Simulation summary

tetragonal Tl4GeO4 [I41/a] / r2SCAN / CBM effective mass 0.48 m_0
tetragonal MgCoGe [P4/nmm] / r2SCAN+rVV10 / atomic volume 15 Å³ per atom
InGaSe2 [P63mc] / HSE06 / calculated energy band gap 1.2 eV
Zr2SnB2 [P-6m2] / PBEsol, Reuss's bound at 300 K / B_R (300 K, PBEsol) 153.6 GPa